HfZrO4 (Pc), La on Zr's site next to La on Zr's site, polar orthorhombic phase, Hf and Zr in alternate (001) planes, charge -1, spin 1/2, about C1 symmetry
functional: r2SCAN on HSE06 geometries
remark: this charge is never the stable one
total spin population on the Hf atoms: 0.00 electrons
total spin population on the La atoms: 0.04 electrons
total spin population on the O atoms: 0.99 electrons
total spin population on the Zr atoms: -0.02 electrons